Calculated properties

MnB2O4 in I-4, start: r²SCAN by G₀W₀@r2SCAN => r2SCAN+G0W0 band gap 6.84 eV, minimum spin-conserving direct band gap (r2SCAN+G0W0) 7.09 eV, CBM spin splitting (G0W0, r²SCAN starting point) 0.00 eV, quasiparticle spin splitting of the VB edge in r²SCAN-based G_0W_0 0.00 eV
K2MnFeF6 in No. 71, start: r²SCAN by G₀W₀@r2SCAN => r2SCAN+G0W0 band gap 4.34 eV, minimum spin-conserving direct band gap (r2SCAN+G0W0) 4.37 eV, CBM spin splitting (G0W0, r²SCAN starting point) 0.07 eV, quasiparticle spin splitting of the VB edge in r²SCAN-based G_0W_0 2.29 eV
Sr2MnO4 in I4/mmm, start: r²SCAN by G₀W₀@r2SCAN => r2SCAN+G0W0 band gap 2.56 eV, minimum spin-conserving direct band gap (r2SCAN+G0W0) 2.58 eV, CBM spin splitting (G0W0, r²SCAN starting point) 0.00 eV, quasiparticle spin splitting of the VB edge in r²SCAN-based G_0W_0 0.00 eV
Mn2CrSbO6 in R3, start: r²SCAN by G₀W₀@r2SCAN => r2SCAN+G0W0 band gap 3.06 eV, minimum spin-conserving direct band gap (r2SCAN+G0W0) 3.29 eV, CBM spin splitting (G0W0, r²SCAN starting point) 0.00 eV, quasiparticle spin splitting of the VB edge in r²SCAN-based G_0W_0 0.00 eV
TiVMo2O6 in No. 146, start: r²SCAN by G₀W₀@r2SCAN => r2SCAN+G0W0 band gap 1.05 eV, minimum spin-conserving direct band gap (r2SCAN+G0W0) 1.21 eV, CBM spin splitting (G0W0, r²SCAN starting point) 0.26 eV, quasiparticle spin splitting of the VB edge in r²SCAN-based G_0W_0 0.43 eV
CrO in No. 63, start: r²SCAN by G₀W₀@r2SCAN => r2SCAN+G0W0 band gap 2.53 eV, minimum spin-conserving direct band gap (r2SCAN+G0W0) 2.67 eV, CBM spin splitting (G0W0, r²SCAN starting point) 0.00 eV, quasiparticle spin splitting of the VB edge in r²SCAN-based G_0W_0 0.00 eV
ScCrV2O6 in No. 146, start: r²SCAN by G₀W₀@r2SCAN => r2SCAN+G0W0 band gap 1.11 eV, minimum spin-conserving direct band gap (r2SCAN+G0W0) 1.11 eV, CBM spin splitting (G0W0, r²SCAN starting point) 0.00 eV, quasiparticle spin splitting of the VB edge in r²SCAN-based G_0W_0 0.00 eV
cubic CsFeO2, start: r²SCAN by G₀W₀@r2SCAN => r2SCAN+G0W0 band gap 4.35 eV, minimum spin-conserving direct band gap (r2SCAN+G0W0) 4.40 eV, CBM spin splitting (G0W0, r²SCAN starting point) 0.00 eV, quasiparticle spin splitting of the VB edge in r²SCAN-based G_0W_0 0.00 eV
BeFe2(SO4)F4 in No. 38, start: r²SCAN by G₀W₀@r2SCAN => r2SCAN+G0W0 band gap 4.90 eV, minimum spin-conserving direct band gap (r2SCAN+G0W0) 4.91 eV, CBM spin splitting (G0W0, r²SCAN starting point) 0.00 eV, quasiparticle spin splitting of the VB edge in r²SCAN-based G_0W_0 0.00 eV